Computed values

According to DFT-HSE06, a vacant Ga site holding 2 added H near the interface between amorphous SiO₂ and the amorphous InGaZnO₄ beneath it (2.6 Å deep in a-InGaZnO₄, measured from interface 1) (remark: one site in one model; includes a wider rearrangement of the stack; not checked against measurements) has an E_bind(2 H) referenced to free atoms, positive for binding, q = +1 for both initial and final states of 9.99 eV, an E_bind(2 H) referenced to free atoms, positive for binding, q = -1 for both initial and final states of 9.63 eV, a passivation energy gain relative to 2 free H atoms (positive = bound), for a midgap Fermi level in a-InGaZnO₄ of 9.64 eV and an energy required to remove 2 H as free atoms, with EF at the CBM of amorphous InGaZnO₄ of 7.71 eV. According to DFT-r2SCAN, O vacancy with 2 added H atoms near the amorphous Al₂O₃/amorphous InGaZnO₄ interface (1.6 Å deep in a-InGaZnO₄, measured from interface 2) (remark: one site in one model; includes a wider rearrangement of the stack; a lower structure may be missing; the passivant doesn't stay bonded at the defect; a nearby site is lower; a lower state of another sort isn't counted; an unsure charge correction; not checked against measurements) has a total energy gain from adding 2 free H atoms, with the Fermi level at the top of the valence band of amorphous InGaZnO₄ of 8.25 eV, a passivation energy gain relative to 2 free H atoms (positive = bound), for a midgap Fermi level in a-InGaZnO₄ of 6.74 eV and an energy required to remove 2 H as free atoms, with EF at the CBM of amorphous InGaZnO₄ of 5.23 eV.